DFT results

## (010) Rb3LaCl6 surface [C2/m, no. 12], 16.0 Å film
AM05 results
ionization potential (IP): 6.51 eV

## (11-20) Cs2PdTeO6 surface [P-3m1, no. 164], 6.4 Å film
r2SCAN results
ionization potential (IP): 5.98 eV

## (100) CaMnOS surface [Cmc21, no. 36], 5.6 Å film
r2SCAN+rVV10 results
remark: not the ground state
ionization potential (IP): 3.93 eV

## (010) α-osmium tetraphosphide surface, 9.3 Å film
r2SCAN results
ionization potential (IP): 5.61 eV

## (100) YPdAs surface [Pnma, no. 62], 10.4 Å film
HISS+SOC results
ionization potential (IP): 2.44 eV

## (11-20) InGa4PAs4 surface [R3m, no. 160], 4.0 Å film
PBEsol results
ionization potential (IP): 5.29 eV

## Ge2STe [Pmc21, no. 26], 2D sheet, 2 layers
optB88-vdW results
remark: doubtful
ionization potential (IP): 4.52 eV

## (100) TlPbBr3 surface [Cmcm, no. 63], 8.7 Å film
LDA results
ionization potential (IP): 6.34 eV

## (11-20) ZnInPS surface [R3m, no. 160], 8.0 Å film
LDA results
ionization potential (IP): 5.75 eV

## (11-20) NaGaSi surface [P63/mmc, no. 194], 4.1 Å film
r2SCAN results
ionization potential (IP): 3.31 eV

## LaBiO4 [C2/c], (001) surface, 4.1 Å film
PBEsol results
ionization potential (IP): 5.95 eV

## W2Mo3S9Se [Cm, no. 8], 2D sheet, 2 layers
HISS+SOC results
remark: doubtful
ionization potential (IP): 5.82 eV

## HfPt2S3Se3 [Cm, no. 8], 2D sheet, 3 layers
optB86b-vdW results
remark: doubtful
ionization potential (IP): 5.56 eV

## rock-salt NaCl [Fm-3m], (001) surface, 14.0 Å film
r2SCAN results
ionization potential (IP): 7.04 eV
experiment: NaCl (Fm-3m): ionisation energy 8.54 eV (photoelectric threshold)

## (0001) hexagonal LaH3O3 surface, 7.6 Å film
BLYP results
ionization potential (IP): 5.38 eV

## rubidium hexafluororuthenate(V) [R-3m, no. 166], (11-20) facet, 3.9 Å film
HSE06 results
ionization potential (IP): 9.54 eV

## (0001) SrAg2S2 surface [P-3m1, no. 164], 6.9 Å film
r2SCAN results
ionization potential (IP): 4.59 eV

## (11-20) CaBi2O6 surface [P-31m, no. 162], 8.3 Å film
HISS results
ionization potential (IP): 8.98 eV

## (001) indium phosphide surface [P42/mnm, no. 136], 6.2 Å film
PBEsol results
ionization potential (IP): 5.10 eV
experiment: InP (F-43m): ionisation energy 5.85 eV

## CdGeBr4 [C2/m], sheet, 2 layers
rev-vdW-DF2 results
ionization potential (IP): 6.71 eV

## (11-20) Li2BaCaP2 surface [P-3m1, no. 164], 4.4 Å film
sX-LDA results
ionization potential (IP): 3.33 eV

## SnO2, sheet
PBEsol results
ionization potential (IP): 8.41 eV

## WMoS3Se [C2/m, no. 12], 2D sheet, 1 layer
HSE06+D3(BJ) results
remark: doubtful
ionization potential (IP): 5.85 eV

## (11-20) CaZnSbH surface [R-3m, no. 166], 8.6 Å film
TM results
ionization potential (IP): 4.36 eV

## gallium selenide, 2D sheet
WC results
ionization potential (IP): 5.57 eV

## (110) AgP3O8 surface [C2/m, no. 12], 4.1 Å film
r2SCAN results
ionization potential (IP): 7.13 eV

## (100) K2ThAu2Te4 surface [C2/m, no. 12], 8.1 Å film
PBEsol results
ionization potential (IP): 4.36 eV

## (110) FrTlCl3 surface [Fm-3m, no. 225], 11.7 Å film
PBEsol results
ionization potential (IP): 5.91 eV

## (11-20) lutetium oxyselenide surface [P63/mmc, no. 194], 5.6 Å film
SCAN+rVV10 results
ionization potential (IP): 5.31 eV

## alpha-TeO2 [P41212], (101) surface, 4.1 Å film
LDA results
ionization potential (IP): 6.07 eV

## (11-20) In4NP3 surface [P3m1, no. 156], 6.0 Å film
HISS results
ionization potential (IP): 6.05 eV

## KSnH [Ama2], (100) surface, 11.7 Å film
HSE06 results
ionization potential (IP): 2.92 eV